First-principles data

- amorphous In-Ga-Zn-O (In:Ga:Zn = 2:1:2), O atom (bonded to 2 In, 1 Ga and 1 Zn; 3.23 Å from the defect) at an O vacancy with one H 3.2 Å away (charge -1; as H on metal; the missing O was bonded to 1 In, 1 Ga and 2 Zn; the metals nearest to the vacant site are Ga at 1.5 Å, In at 1.9 Å, Zn at 2.2 Å, In at 3.0 Å and In at 3.6 Å): r2SCAN (remark: not checked against measurements; a learned potential made the glass; metals trap two of the electrons, and in HSE06 such forms are almost never as stable as charge +1; without the cell's charged background, about 0.2 eV higher per unit of positive charge; with the core hole its sign may differ) ΔE_B(O 1s, initial state) with respect to the pristine-film O average 0.06 eV, O 1s binding energy shift without final-state effects, relative to the same atom in the absence of the defect -0.32 eV
- amorphous In-Ga oxide (In:Ga = 1:1), O atom (bonded to 2 In and 2 Ga; to 1 In and 2 Ga without the defect; 3.91 Å from the defect) at an O vacancy holding one H (charge -1; as H on metal; the missing O was bonded to 1 In and 2 Ga; nearest metals Ga at 2.0 Å, Ga at 2.2 Å, In at 2.3 Å, In at 2.8 Å and In at 3.5 Å): r2SCAN (remark: not checked against measurements; a learned potential made the glass; metals trap two of the electrons, and in HSE06 such forms are almost never as stable as charge +1; includes a lasting rearrangement of the glass; without the cell's charged background, about 0.2 eV higher per unit of positive charge; with the core hole its sign may differ) ΔE_B(O 1s, initial state) with respect to the pristine-film O average -0.20 eV, O 1s binding energy shift without final-state effects, relative to the same atom in the absence of the defect -0.25 eV
- amorphous Ga-Zn oxide (Ga:Zn = 1:1), O atom (bonded to 3 Ga; 2.80 Å from the defect) at an O vacancy holding one H (charge -1; as H on metal; the missing O was bonded to 1 Ga and 3 Zn; nearest metals Ga at 1.8 Å, Zn at 2.6 Å, Zn at 2.6 Å, Zn at 2.7 Å and Ga at 2.8 Å): r2SCAN (remark: not checked against measurements; a learned potential made the glass; metals trap two of the electrons; includes a lasting rearrangement of the glass; without the cell's charged background, about 0.2 eV higher per unit of positive charge; with the core hole its sign may differ) ΔE_B(O 1s, initial state) with respect to the pristine-film O average 0.71 eV, O 1s binding energy shift without final-state effects, relative to the same atom in the absence of the defect 0.04 eV
- amorphous In-Ga-Zn oxide (In:Ga:Zn = 1:2:1), O atom (bonded to 2 In and 2 Ga; 3.77 Å from the defect) at interstitial H (charge -1; as H on metal; nearest metals Ga at 1.6 Å, Ga at 1.8 Å, Ga at 2.8 Å, In at 3.0 Å and Ga at 3.2 Å): r2SCAN (remark: not checked against measurements; a learned potential made the glass; usually not the lowest form at this charge; without the cell's charged background, about 0.2 eV higher per unit of positive charge; with the core hole its sign may differ) ΔE_B(O 1s, initial state) with respect to the pristine-film O average 0.11 eV, O 1s binding energy shift without final-state effects, relative to the same atom in the absence of the defect -0.24 eV
- amorphous In-Ga-Zn-O (In:Ga:Zn = 4:2:3), O atom (of a hydroxyl; neighbours Zn at 1.99 Å (which has 4 O), In at 2.24 Å (4 O), In at 2.44 Å (6 O); H at 0.973 Å; 0.97 Å from the defect) at interstitial H (charge -1; as a hydroxyl; nearest metals Zn at 2.4 Å, In at 2.7 Å, In at 2.8 Å, In at 2.8 Å and Ga at 3.4 Å): r2SCAN (remark: not checked against measurements; a learned potential made the glass; it may ionize in a larger cell; metals trap two of the electrons, and in HSE06 such forms are almost never as stable as charge +1; includes a lasting rearrangement of the glass; without the cell's charged background, about 0.2 eV higher per unit of positive charge; with the core hole its sign may differ) ΔE_B(O 1s, initial state) with respect to the pristine-film O average 1.47 eV, O 1s binding energy shift without final-state effects, relative to the same atom in the absence of the defect 1.82 eV
- indium zinc oxide (amorphous, 1 In per 1 Zn), O atom (bonded to 2 In and 1 Zn; 3.68 Å from the defect) at an O vacancy (charge 0; the missing O was bonded to 3 In; nearest metals In at 2.0 Å, In at 2.3 Å, In at 2.6 Å, Zn at 3.2 Å and Zn at 3.3 Å): r2SCAN (remark: not checked against measurements; a learned potential made the glass; it may ionize in a larger cell; with the core hole its sign may differ) ΔE_B(O 1s, initial state) with respect to the pristine-film O average -0.14 eV, O 1s binding energy shift without final-state effects, relative to the same atom in the absence of the defect 0.04 eV
- amorphous In-Ga oxide (In:Ga = 1:2), O atom (bonded to 2 In and 2 Ga; to 1 In and 2 Ga without the defect; 3.98 Å from the defect) at an O vacancy with two H 3.5 and 4.1 Å away (charge 0; as two H on metals; the missing O was bonded to 1 In and 2 Ga; the metals nearest to the vacant site are Ga at 2.0 Å, In at 2.0 Å, Ga at 2.3 Å, In at 3.0 Å and In at 3.5 Å): r2SCAN (remark: not checked against measurements; a learned potential made the glass; with the core hole its sign may differ) ΔE_B(O 1s, initial state) with respect to the pristine-film O average 0.15 eV, O 1s binding energy shift without final-state effects, relative to the same atom in the absence of the defect 0.10 eV
- indium zinc oxide (amorphous, 2 In per 1 Zn), O atom (bonded to 1 In and 3 Zn; 3.44 Å from the defect) at an O vacancy (charge +2; the missing O was bonded to 3 In; nearest metals In at 2.0 Å, In at 2.3 Å, Zn at 3.3 Å, In at 3.3 Å and In at 3.6 Å): r2SCAN (remark: not checked against measurements; a learned potential made the glass; the structure isn't a minimum in HSE06; includes a lasting rearrangement of the glass; without the cell's charged background, about 0.2 eV higher per unit of positive charge; with the core hole its sign may differ) ΔE_B(O 1s, initial state) with respect to the pristine-film O average 0.36 eV, O 1s binding energy shift without final-state effects, relative to the same atom in the absence of the defect -0.09 eV
- a-Ga₂O₃, O atom (bonded to 3 Ga; 2.93 Å from the defect) at an O vacancy with one H 3.0 Å away (charge -1; as H on metal; the missing O was bonded to 3 Ga; the metals nearest to the vacant site are Ga at 1.0 Å, Ga at 1.8 Å, Ga at 2.5 Å, Ga at 3.0 Å and Ga at 3.2 Å): r2SCAN (remark: not checked against measurements; a learned potential made the glass; metals trap two of the electrons; includes a lasting rearrangement of the glass; without the cell's charged background, about 0.2 eV higher per unit of positive charge; with the core hole its sign may differ) ΔE_B(O 1s, initial state) with respect to the pristine-film O average -0.78 eV, O 1s binding energy shift without final-state effects, relative to the same atom in the absence of the defect -0.18 eV
- amorphous In-Ga-Zn-O (In:Ga:Zn = 5:1:6), O atom (bonded to 1 In, 1 Ga and 2 Zn; to 1 In and 3 Zn without the defect; 3.46 Å from the defect) at an O vacancy holding one H (charge -1; as H on metal; the missing O was bonded to 4 Zn; nearest metals Zn at 1.8 Å, Zn at 1.9 Å, Zn at 2.1 Å, Zn at 2.1 Å and Ga at 3.5 Å): r2SCAN (remark: not checked against measurements; a learned potential made the glass; it may ionize in a larger cell; metals trap two of the electrons, and in HSE06 such forms are almost never as stable as charge +1; without the cell's charged background, about 0.2 eV higher per unit of positive charge; with the core hole its sign may differ) ΔE_B(O 1s, initial state) with respect to the pristine-film O average -0.36 eV, O 1s binding energy shift without final-state effects, relative to the same atom in the absence of the defect 0.26 eV
- amorphous Ga-Zn oxide (Ga:Zn = 5:1), O atom (bonded to 3 Ga; 2.40 Å from the defect) at interstitial H (charge -1; as H on metal; nearest metals Ga at 1.6 Å, Ga at 2.1 Å, Ga at 2.5 Å, Ga at 3.0 Å and Ga at 3.7 Å): r2SCAN (remark: not checked against measurements; a learned potential made the glass; usually not the lowest form at this charge; includes a lasting rearrangement of the glass; without the cell's charged background, about 0.2 eV higher per unit of positive charge; with the core hole its sign may differ) ΔE_B(O 1s, initial state) with respect to the pristine-film O average -0.54 eV, O 1s binding energy shift without final-state effects, relative to the same atom in the absence of the defect -0.41 eV
- amorphous In-Ga-Zn-O (In:Ga:Zn = 1:3:6), O atom (bonded to 1 Ga and 3 Zn; 2.80 Å from the defect) at an O vacancy holding one H (charge +1; as H on metal; the missing O was bonded to 1 Ga and 3 Zn; nearest metals Zn at 1.6 Å, Ga at 2.3 Å, Zn at 2.5 Å, Ga at 3.0 Å and Zn at 3.2 Å): r2SCAN (remark: not checked against measurements; a learned potential made the glass; without the cell's charged background, about 0.2 eV higher per unit of positive charge; with the core hole its sign may differ) ΔE_B(O 1s, initial state) with respect to the pristine-film O average 0.34 eV, O 1s binding energy shift without final-state effects, relative to the same atom in the absence of the defect -0.05 eV
- amorphous In-Ga-Zn oxide (In:Ga:Zn = 1:4:1), O atom (bonded to 1 In and 2 Ga; to 2 In and 2 Ga without the defect; 3.40 Å from the defect) at an O vacancy (charge +2; the missing O was bonded to 3 Ga; nearest metals Ga at 2.4 Å, Ga at 2.7 Å, Ga at 2.9 Å, Ga at 3.3 Å and Ga at 3.5 Å): r2SCAN (remark: not checked against measurements; a learned potential made the glass; without the cell's charged background, about 0.2 eV higher per unit of positive charge; with the core hole its sign may differ) ΔE_B(O 1s, initial state) with respect to the pristine-film O average 0.32 eV, O 1s binding energy shift without final-state effects, relative to the same atom in the absence of the defect -0.07 eV
- indium gallium oxide (amorphous, 3 In per 1 Ga), O atom (bonded to 3 In; 1.70 Å from the defect) at interstitial H (charge -1; as a hydroxyl; nearest metals In at 2.6 Å, In at 2.6 Å, In at 3.0 Å, In at 3.0 Å and Ga at 3.2 Å): r2SCAN (remark: not checked against measurements; a learned potential made the glass; it may ionize in a larger cell; metals trap two of the electrons, and in HSE06 such forms are almost never as stable as charge +1; includes a lasting rearrangement of the glass; without the cell's charged background, about 0.2 eV higher per unit of positive charge; with the core hole its sign may differ) ΔE_B(O 1s, initial state) with respect to the pristine-film O average 0.26 eV, O 1s binding energy shift without final-state effects, relative to the same atom in the absence of the defect 0.43 eV
- amorphous In-Ga-Zn oxide (In:Ga:Zn = 3:1:2), O atom (bonded to 2 In and 1 Zn; 3.06 Å from the defect) at an O vacancy (charge +2; the missing O was bonded to 2 In and 1 Zn; nearest metals Zn at 2.2 Å, In at 2.6 Å, In at 2.6 Å, Zn at 2.9 Å and In at 3.1 Å): r2SCAN (remark: not checked against measurements; a learned potential made the glass; without the cell's charged background, about 0.2 eV higher per unit of positive charge; with the core hole its sign may differ) ΔE_B(O 1s, initial state) with respect to the pristine-film O average -0.03 eV, O 1s binding energy shift without final-state effects, relative to the same atom in the absence of the defect 0.48 eV
- amorphous In-Ga-Zn-O (In:Ga:Zn = 4:1:1), O atom (bonded to 2 In and 1 Ga; 3.48 Å from the defect) at interstitial H (charge +1; as a hydroxyl; nearest metals Ga at 2.3 Å, Ga at 2.6 Å, In at 2.7 Å, Zn at 3.2 Å and In at 3.2 Å): r2SCAN (remark: not checked against measurements; a learned potential made the glass; without the cell's charged background, about 0.2 eV higher per unit of positive charge; with the core hole its sign may differ) ΔE_B(O 1s, initial state) with respect to the pristine-film O average -0.30 eV, O 1s binding energy shift without final-state effects, relative to the same atom in the absence of the defect -0.12 eV